Computed values

GGA-PBEsol gives monoclinic BiCsKLaSe4 (space group P2/m) (remark: doubtful) a mean electron effective mass of 0.29 electron masses. HSE predicts that a (110) film of Y5Te (about 13 Å thick, with Sc for the outermost Y) has a calculated band gap of 0.0 eV. SCAN+rVV10 gives tetragonal Ag8Y(101) surface (space group I4/mmm) (t_film = 7.6 Å) (remark: doubtful) a density of states within about 0.2 eV of the Fermi level of 0.479 states/eV per atom. r²SCAN predicts that Pd2Cu (space group I4/mmm) has a lattice constant a of 2.731 Å, a lattice constant c of 11.12 Å, a density of 11.07 g/cm³, a mean distance to the nearest neighbour of 2.618 Å and a shortest distance between two atoms of 2.618 Å.